Simulation summary

| Crystal | System | Functional | Remark | Result |
|---|---|---|---|---|
| free-standing wz-GaN(0001) (bulk space group P6_3mc, thickness of 6 cation layers) | 2×2 cell, with 1 × (F⁻ added on the positive face and H⁺ added on the negative face) per 35 Å² cell | r2SCAN+rVV10 | not checked against measurements; the relaxation didn't fully converge; without spin, though a triplet is lower in r2SCAN+rVV10; it may have no barrier to the lower form; only metastable | average bond length in cation layer 1 from the positive polar surface 1.918 Å; average bond length in cation layer 2 from the positive polar surface 1.945 Å; average bond length in cation layer 3 from the positive polar surface 1.942 Å; average bond length in cation layer 4 from the positive polar surface 1.942 Å; average bond length in cation layer 5 from the positive polar surface 1.938 Å; average bond length in cation layer 6 from the positive polar surface 1.911 Å |
| freestanding nanosheet of polar Pmn2_1-phase HfO₂ with (011) faces and 5 cation layers | indexed on a 3.4 × 5.1 × 3.8 Å cell, at -3% biaxial strain, bare, faces named by its polarization as cut | r2SCAN+rVV10 | not checked against measurements; the film left that phase as it relaxed, and what it became depends on the search | average bond length in cation layer 1 from the positive polar surface 2.096 Å; average bond length in cation layer 2 from the positive polar surface 2.102 Å; average bond length in cation layer 3 from the positive polar surface 2.101 Å; average bond length in cation layer 4 from the positive polar surface 2.102 Å; average bond length in cation layer 5 from the positive polar surface 2.096 Å |
| a free-standing (210) film of 4 cation layers cut from brookite (Pbca) TiO2 | indexed on a 9.2 × 5.4 × 5.1 Å cell, with 4 HF taken up on each face per 73 Å² cell | r2SCAN+rVV10 | not checked against measurements | average bond length in cation layer 1 from the surface (averaged over both surfaces) 1.929 Å; average bond length in cation layer 2 from the surface (averaged over both surfaces) 1.943 Å |
| free-standing fluorite-type CeO₂ (Fm-3m) nanosheet with (100) faces and 6 cation layers | with 1 × (O replaced by NH) on each face per 29 Å² cell | r2SCAN+rVV10 | not checked against measurements | average bond length in cation layer 1 from the surface (averaged over both surfaces) 2.278 Å; average bond length in cation layer 2 from the surface (averaged over both surfaces) 2.342 Å; average bond length in cation layer 3 from the surface (averaged over both surfaces) 2.347 Å |
| freestanding SnO₂ thin film with (100) surfaces and 2 cation layers derived from the orthorhombic α-PbO₂-type structure (Pbcn) | indexed on a 4.7 × 5.7 × 5.2 Å cell, bare | r2SCAN+rVV10 | not checked against measurements | average bond length in cation layer 1 from the surface (averaged over both surfaces) 2.013 Å |